Simulation summary

r2SCAN+U predicts that PbTiF6 (Fm-3m) (element: K) has a size of the change of volume for each K atom added of 1.6 Å³, a mean voltage of filling it with K of 2.38 V and a capacity on filling it with K of 66 mAh/g.